We ran DFT (r2SCAN) on ZnSi2O5 (C2/c, No. 15) and found that its directional harmonic mean hole mass ⟨1/mh*⟩⁻¹ is 2.090 m0.
We ran DFT-PBEsol on Mg4S2SeTe (P4/mmm, No. 123) (remark: doubtful) and found that its directional harmonic mean hole mass ⟨1/mh*⟩⁻¹ is 0.376 m0.
When Xe (Im-3m, No. 229) is calculated with HSE06+D3 (remark: doubtful), the directional harmonic mean hole mass ⟨1/mh*⟩⁻¹ is 2.028 m0.
When Sn3O4 (P21/c) (+1.5% uniaxial strain along [001], other dimensions held) is calculated with r²SCAN+rVV10, the directional harmonic mean hole mass ⟨1/mh*⟩⁻¹ is 2.523 m0, the strain energy per atom is 1.304 meV per atom and the uniaxial stress (tension positive) is 2.094 GPa.
We ran optB86b-vdW on LiLuNiGe (F-43m, No. 216) and found that its directional harmonic mean hole mass ⟨1/mh*⟩⁻¹ is 0.281 m0, its VRH shear modulus G is 56.74 GPa, its isotropic Young's modulus in the Voigt–Reuss–Hill (VRH) scheme is 142.8 GPa, its elastic constant C11 is 159.0 GPa and its elastic constant C12 is 68.62 GPa.
When Mg8SeTe7 (Pmm2) (+1.5% uniaxial strain along [010]) is calculated with SCAN, the directional harmonic mean hole mass ⟨1/mh*⟩⁻¹ is 0.491 m0, the strain energy per atom is 0.849 meV per atom and the uniaxial stress (tension positive) is 0.571 GPa.
When C38H52N2O2 (P-1, No. 2) is calculated with rVV10, the directional harmonic mean hole mass ⟨1/mh*⟩⁻¹ is 2.603 m0.
We ran r²SCAN+D3(BJ) on CF3I (Cmce) (at 1.5 GPa) and found that its directional harmonic mean hole mass ⟨1/mh*⟩⁻¹ is 1.462 m0.
When CsMg4PAs2 (P4/mmm, No. 123) is calculated with DFT (r2SCAN), the directional harmonic mean hole mass ⟨1/mh*⟩⁻¹ is 1.004 m0, the VRH shear modulus G is 21.86 GPa, the isotropic Young's modulus in the Voigt–Reuss–Hill (VRH) scheme is 53.23 GPa, the elastic constant C11 is 88.56 GPa and the elastic constant C12 is 14.97 GPa.
When Mo2W2S7Te (P3m1, No. 156) is calculated with OFR2, the directional harmonic mean hole mass ⟨1/mh*⟩⁻¹ is 1.207 m0.
We ran r²SCAN+D3(BJ) on Bi2Te3 (P-3m1, No. 164) (-1% biaxial strain in the (0001) plane) and found that its directional harmonic mean hole mass ⟨1/mh*⟩⁻¹ is 0.330 m0, its strain energy per atom is 1.583 meV per atom and its mean biaxial stress (tension positive) is -0.706 GPa. In the lab, unstrained Bi2Te3 (R-3m) shows a hole mass of 0.2 m_e (300 K).
When C4H5N3O5 (P-1) (-3.6% biaxial strain in the (001) plane, other dimensions held) is calculated with HSE06+D3(BJ) (remark: doubtful), the directional harmonic mean hole mass ⟨1/mh*⟩⁻¹ is 4.306 m0.
When Na5BiO5 (C2/m, No. 12) is calculated with TASK (remark: doubtful), the directional harmonic mean hole mass ⟨1/mh*⟩⁻¹ is 4.531 m0.
We ran DFT-PBEsol on ScIn2Al2Sb5 (R3m, No. 160) (remark: doubtful: the gap is so narrow that the bands may be inverted) and found that its directional harmonic mean hole mass ⟨1/mh*⟩⁻¹ is 0.136 m0.
We ran r²SCAN-L on BeCd6Te7 (R3, No. 146) and found that its directional harmonic mean hole mass ⟨1/mh*⟩⁻¹ is 0.246 m0.
We ran DFT (LDA) on BaAg2O2 (I4_1/amd, No. 141) and found that its directional harmonic mean hole mass ⟨1/mh*⟩⁻¹ is 0.571 m0.
We ran SCAN on Sr2BiTaO6 (C2/m, No. 12) (on the lattice of Ba2BiTaO6) and found that its directional harmonic mean hole mass ⟨1/mh*⟩⁻¹ is 0.504 m0.
We ran DFT (LDA) on AlB2N2P (P3m1, No. 156) and found that its directional harmonic mean hole mass ⟨1/mh*⟩⁻¹ is 0.391 m0.
When urea (CH4N2O) (at 2 GPa) is calculated with rVV10, the directional harmonic mean hole mass ⟨1/mh*⟩⁻¹ is 4.460 m0.
We ran DFT (r2SCAN) on RbKCu2H4 (F-43m, No. 216) and found that its directional harmonic mean hole mass ⟨1/mh*⟩⁻¹ is 0.696 m0.
We ran mBJ on Sr2AuAsO6 (C2/m, No. 12) (+1.5% biaxial strain in the (010) plane, other dimensions held) and found that its directional harmonic mean hole mass ⟨1/mh*⟩⁻¹ is 3.447 m0.
When CdGa2O4 (P-42m, No. 111) is calculated with rSCAN (remark: doubtful), the directional harmonic mean hole mass ⟨1/mh*⟩⁻¹ is 0.850 m0.
We ran DFT (r2SCAN) on MgZn3TeSe3 (Cm, No. 8) and found that its directional harmonic mean hole mass ⟨1/mh*⟩⁻¹ is 0.385 m0.
When Li3GaH6 (C2/m, No. 12) is calculated with MS1, the directional harmonic mean hole mass ⟨1/mh*⟩⁻¹ is 0.455 m0.